Simulation summary

| Formula | Symmetry | Case | Method | Remark | Result |
|---|---|---|---|---|---|
| Ta ad-cluster of 5 atoms on Rh(111) | - | unreacted with the surface | PBEsol | the same calculation in r2SCAN+rVV10 missed its lab check | ΔE(upright or heaped − flat-lying) 0.98 eV |
| ordered Mg0.75Cd0.25Te | P-43m, No. 215 | silver substituting for cadmium, an ordered alloy, in the growth that favours it most, with chemical potentials relative to the elements of -0.08 eV for Ag and -0.94 eV for Cd | r2SCAN+rVV10 with HSE06 band edges | not checked against measurements | formation energy E_f of the defect with charge +2 for a Fermi level at the top of the valence band 1.50 eV; formation energy E_f of the defect with charge -1 for a Fermi level at the top of the valence band 1.78 eV; midgap formation energy 0.41 eV |
| AlAs | - | chromium substituting for aluminum, charge -1, 4 unpaired electrons | r²SCAN | - | Cr–As interatomic distance (3 closest As neighbours) 2.50 Å; spring constant along the Cr–As axis for each of the 3 nearest As atoms 5.4 eV/Å²; d(Cr–As) for the 4th nearest As atom 2.51 Å; bond-stretching force constant k between Cr and its 4th closest As atom 5.1 eV/Å² |
| O vacancy near the interface of Hf0.5Zr0.5O2/SiO2 on the Si(001) substrate | - | 0.1 Å into the amorphous Hf0.5Zr0.5O2 from interface 2, the first interface of SiO2 with Hf0.5Zr0.5O2, at a site bonded to 1 Si + 2 Zr | TASK | one site in one model; shallow levels aren't counted; the defect moves or rebonds away from this site; includes a wider rearrangement of the stack; a lower state of another sort isn't counted; a lower structure may be missing | most stable defect charge state with the Fermi energy at the top of the silicon valence band 2 e; stable charge state with the Fermi level at the conduction band minimum of Si 0.00 e |
| amorphous In-Zn oxide (In:Zn = 1:5) | - | In atom (bonded to 6 O; 3.84 Å from the defect) at an O vacancy holding two H (charge 0; as two H on metals; the missing O was bonded to 2 In and 2 Zn; nearest metals Zn at 2.1 Å, Zn at 2.1 Å, In at 2.2 Å, In at 2.8 Å and Zn at 3.2 Å) | r²SCAN | such values missed their lab check, which had only other elements; a learned potential made the glass | C_Q (e²qQ/h) of ¹¹⁵In -340 MHz; η (EFG) 0.31 |
| Ru(PF3)5* → Ru(PF3)4* + PF3* on Ru(0001) with 1.9 PF3/nm² preadsorbed | - | 1.59 nm² cell | harmonic transition-state theory on r2SCAN+rVV10//rev-vdW-DF2 | the same calculation in rev-vdW-DF2 missed its lab check on clean surfaces' barriers; the saddle is mainly another motion than the bond's breaking; may be too fast, as any rise to the separated fragments isn't counted; further bonds break past the saddle | log10(k1/s⁻¹), forward step, T = 200 °C 10.7; log10(k1/s⁻¹), forward step, T = 300 °C 10.7; log10(k1/s⁻¹), forward step, T = 400 °C 10.8 |
| rutile TiO2 | P42/mnm, No. 136 | cobalt substituting for titanium, charge +1, spin 1, about C1 symmetry, nucleus: Co with 6 O at 1.81 to 1.92 Å, part of the defect, 1.81 Å from the atom with the most spin | HSE06 | this charge is never the stable one | ∫(ρ↑ − ρ↓) dV over the atom's Voronoi cell 0.303 electrons; spin-up minus spin-down s occupation in the atom's PAW sphere -0.005 electrons; spin-up minus spin-down p occupation in the atom's PAW sphere -0.010 electrons; Nd↑ − Nd↓ in the atom's PAW sphere 0.296 electrons |
| gas-phase protonolysis TS for WH3F3 + H2 → WH4F2 + HF | - | singlet path | ωB97X-D3(BJ) | - | bond-forming H···F distance 1.09 Å; Mayer bond order (MBO) of the H–F bond being formed 0.54 |
| Ni3Si | Pm-3m, No. 221 | tin substituting for silicon, rich limits set by the pure elements or spontaneous vacancies, ignoring other compounds | RPBE on r2SCAN geometries | not checked against measurements | Sn impurity formation energy in the Ni-rich limit, referenced to bulk Sn -0.24 eV; Sn impurity formation energy in the Si-rich limit, referenced to bulk Sn 1.46 eV |
| amorphous InGaZnO4 with 6.9 OH per nm² | - | band of the O-H stretch of weakly hydrogen-bonded OH bonded to Ga (one mode per cell) at the reacting site before the step O-H* + Si2Cl6 → O-Si(SiCl3)Cl2* + HCl (SiCl3 = trichlorosilyl), 1.2 nm² cell | r2SCAN+rVV10 | one small patch, and a learned potential made the glass | average bond length for the stretching mode 0.969 Å; Cartesian interatomic force constant along the bond 47.1 eV/Å²; H-bond contact distance between H and O 2.21 Å |
| Cl/Ge(100)-(2×1) (two Cl per dimer, one on each atom) | - | one impact of a neutral 25 eV Ar atom, incident along the normal, on a line that passes 0.90 Å from Cl 2.0 Å above the top and 0.65 Å from Ge at the top, slab at 0 K | r²SCAN | not checked against measurements; one trajectory, not a mean | total-energy difference, final state (relaxed slab, departed species at rest) minus initial state (undisturbed slab, free projectile) 1.73 eV |
| polar Pca2_1 Hf0.5Zr0.5O2(001) slab between the O faces of two RuO2(100) electrodes shorted together | - | 8 cation planes thick, ordered alloy, rutile RuO2 strained to fit the film, abrupt single-domain model, polarization counted from cubic fluorite, with 1/2 N added for each outermost cation at its top interface, polarized away from the top interface, at the interface that the polarization points toward | r2SCAN+rVV10 | not checked against measurements; the film reconstructed here | number of contacts per unit area between film Hf and electrode O atoms 5.0 per nm²; minimum Hf(film)–O(electrode) interatomic distance d_min 2.03 Å; average Hf–O contact length (Hf in the film, O in the electrode) 2.10 Å; number of contacts per unit area between film Hf and electrode Ru atoms 6.3 per nm²; minimum Hf(film)–Ru(electrode) interatomic distance d_min 2.67 Å; average Hf–Ru contact length (Hf in the film, Ru in the electrode) 3.22 Å |